Cu3VSe4 [P-43m], Mo on V's site by r2SCAN with HSE06 band edges (remark: further charges may be stable) -> number of unpaired electrons (q = +1) 0.00, number of unpaired electrons (q = 0) 1